First-principles data

| crystal | symmetry | functional | remark | enthalpy of formation [eV per atom] |
|---|---|---|---|---|
| tetragonal Na2CdPbO4 | I-42m, #121 | GGA-PBEsol | - | -1.16 |
| monoclinic Pb5ZnS5Te | Cm, #8 | HSE | - | -0.56 |
| trigonal Rh2In2Sn | P-3m1, #164 | HSE | - | -0.60 |
| orthorhombic Pb6SSe3Te2 | Pmm2, #25 | LDA | doubtful: it includes the strain energy of another functional's geometry | -0.43 |
| rhombohedral MgZr2C | R3m, #160 | r²SCAN | - | -0.56 |
| orthorhombic Ba2PtAu | Amm2, #38 | BEEF-vdW | - | -0.83 |
| orthorhombic NbNi2 | Immm, #71 | GGA-PBEsol | - | -0.26 |
| tetragonal WPtCd | P4/nmm, #129 | vdW-DF3-opt1 | - | -0.16 |
| tetragonal Ba2PdH4 | I4/mmm, #139 | vdW-DF-cx | - | -0.65 |
| rhombohedral ordered In1.5Ga0.5S3 | R3, #146 | r²SCAN | - | -0.73 |
| tetragonal IrRhSn4 | P4/mmm, #123 | GGA-PBEsol | - | -0.38 |
| rhombohedral Ti3Bi2 | R-3m, #166 | LDA | - | -0.25 |